With HSE06, we obtain for WTi2Ru5 in Fmm2 (remark: doubtful: it relaxed to a cell whose proportions differ from the given one's by over 8%) a ΔEf of -0.3 eV/atom.

Calculations on SnPtO4 in Cmmm with MACE-MPA-0 (machine-learned potential) yield a ΔEf of -1.2 eV/atom.

With MS0, we obtain for ordered CuIn0.5Ga0.5O2 in #187 (remark: doubtful: it includes the strain energy of another functional's geometry) a ΔEf of -1.3 eV/atom.

Calculations on Pb3ZnSe2Te2 in R3m with HSE06 yield a ΔEf of -0.5 eV/atom.

Calculations on ScGa2 in Cmcm with HSE06 yield a ΔEf of -0.5 eV/atom.

With HSE06, we obtain for MoGe in Pm-3m a ΔEf of 0.2 eV/atom.

With MACE-MPA-0+D3(BJ) (machine-learned potential), we obtain for CsLiSnBr2Cl4 in C2 a ΔEf of -1.6 eV/atom.

Calculations on Ba2SrIn2As3P in #8 with PBEsol yield a ΔEf of -0.8 eV/atom.

Calculations on Bi2Si2O7 in #12 with mBEEF yield a ΔEf of -2.3 eV/atom.

Calculations on TaPt in #129 with rMS-RPBEl yield a ΔEf of -0.6 eV/atom.

Calculations on Y2HfNiCu2Al3 in Amm2 with r2SCAN yield a ΔEf of -0.5 eV/atom.

With PBEsol, we obtain for La3GeTe2 in #164 a ΔEf of -1.4 eV/atom.

Calculations on PbCd2Se3 in #44 with N12 (remark: doubtful: it includes the strain energy of another functional's geometry) yield a ΔEf of -0.4 eV/atom.

Calculations on Al2InP3 in #182 with SCAN (remark: doubtful: it includes the strain energy of another functional's geometry) yield a ΔEf of -0.2 eV/atom.

Calculations on Mo6AlSi in #200 with r2SCAN yield a ΔEf of -0.3 eV/atom.

Calculations on ordered MoAs1.75P0.25 in #156 with r2SCAN yield a ΔEf of -0.3 eV/atom.